We ran LDA on SnPbO2 (space group P4/nmm) and found that its ΔH_f is -1.42 eV atom⁻¹.
We ran PBE on La2NP (space group R-3m) and found that its ΔH_f is -1.32 eV atom⁻¹.
When tetragonal Pb2HfTiO6 (space group P4mm) is calculated with PBEsol, the ΔH_f is -2.56 eV atom⁻¹.
When trigonal InGe2GaSe5 (space group P3m1) is calculated with rVV10, the ΔH_f is -0.34 eV atom⁻¹.
We ran MACE-MPA-0 (machine-learned potential) on orthorhombic Ir2NiCoAl8 (space group C222) and found that its ΔH_f is -0.57 eV atom⁻¹.
We ran PBE+U on orthorhombic Tl2CoFeF7 (space group Imma) and found that its ΔH_f is -2.38 eV atom⁻¹.
When rhombohedral RuCu4 (space group R-3m) is calculated with PBEsol, the ΔH_f is 0.13 eV atom⁻¹.
When trigonal TaHfMoC3 (space group P3m1) is calculated with r2SCAN, the ΔH_f is -0.62 eV atom⁻¹.
We ran WC on monoclinic MoMnB8 (space group P2/m) (remark: doubtful: it includes the strain energy of another functional's geometry) and found that its ΔH_f is -0.28 eV atom⁻¹.
When monoclinic Al5PAs4 (space group Cm) is calculated with MACE-MPA-0 (machine-learned potential), the ΔH_f is -0.51 eV atom⁻¹.
We ran PBEsol on Sc3SnC (space group Pm-3m) and found that its ΔH_f is -0.86 eV atom⁻¹.
When tetragonal TaNbN2 (space group P4/mmm) is calculated with LDA, the ΔH_f is -1.36 eV atom⁻¹.
We ran vdW-DF-C09 on tetragonal SrPbZrNbO6 (space group I-4) (remark: doubtful: it includes the strain energy of another functional's geometry) and found that its ΔH_f is -2.96 eV atom⁻¹.
When orthorhombic Mn2AlC2 (space group Cmmm) is calculated with MACE-MPA-0 (machine-learned potential) (remark: doubtful: it relaxed to a cell whose proportions differ from the given one's by over 8%), the ΔH_f is 0.24 eV atom⁻¹.
When orthorhombic CO2 (space group Ima2) is calculated with PBEsol, the ΔH_f is -0.98 eV atom⁻¹.
When rhombohedral ZnSiN2 (space group R3m) is calculated with PBE+D3 (remark: doubtful: it includes the strain energy of another functional's geometry), the ΔH_f is -0.58 eV atom⁻¹.
We ran LAK on Ti4TaC5 (space group R-3m) (remark: doubtful: it includes the strain energy of another functional's geometry) and found that its ΔH_f is -0.93 eV atom⁻¹.
When orthorhombic TiIrO4 (space group Cmmm) is calculated with PBEsol, the ΔH_f is -1.95 eV atom⁻¹.
We ran r2SCAN on RuTaCN (space group P63mc) and found that its ΔH_f is -0.18 eV atom⁻¹.
When trigonal La3AlO6 (space group P3m1) is calculated with MACE-MPA-0 (machine-learned potential), the ΔH_f is -3.18 eV atom⁻¹.
We ran r2SCAN on B2NAs (space group P-6m2) (remark: doubtful: it includes the strain energy of another functional's geometry) and found that its ΔH_f is 0.63 eV atom⁻¹.
When trigonal MgCd2ZnO4 (space group P3m1) is calculated with SevenNet-0+D3(BJ) (machine-learned potential), the ΔH_f is -1.53 eV atom⁻¹.
We ran RPBE on hexagonal YZn5 (space group P6/mmm) (remark: doubtful: it includes the strain energy of another functional's geometry) and found that its ΔH_f is -0.36 eV atom⁻¹.
We ran PET-MAD-S 1.6 (machine-learned potential) on WTiS2Se2 (space group Cm) (remark: doubtful: it includes the strain energy of another functional's geometry) and found that its ΔH_f is -0.98 eV atom⁻¹.
When orthorhombic TiGeSi (space group F222) is calculated with r2SCAN, the ΔH_f is -0.44 eV atom⁻¹.
We ran PBE+D3(BJ) on monoclinic TaTi2SnSe8 (space group P2/m) and found that its ΔH_f is -0.80 eV atom⁻¹.
We ran PBE on rhombohedral HfTaC2 (space group R-3m) and found that its ΔH_f is -0.87 eV atom⁻¹.
We ran LDA on Ga5InN6 (space group P3m1) (remark: doubtful: it includes the strain energy of another functional's geometry) and found that its ΔH_f is -0.58 eV atom⁻¹.
When tetragonal LuTb4Co2As (space group I4/mcm) is calculated with PBE, the ΔH_f is -0.48 eV atom⁻¹.
When monoclinic Fe2OS (space group C2/m) is calculated with PBEsol, the ΔH_f is -0.54 eV atom⁻¹.
When triclinic CuNiRh2F12 (space group P-1) is calculated with PBE, the ΔH_f is -1.56 eV atom⁻¹.
When orthorhombic PbGeH8 (space group Amm2) is calculated with rev-vdW-DF2, the ΔH_f is 0.24 eV atom⁻¹.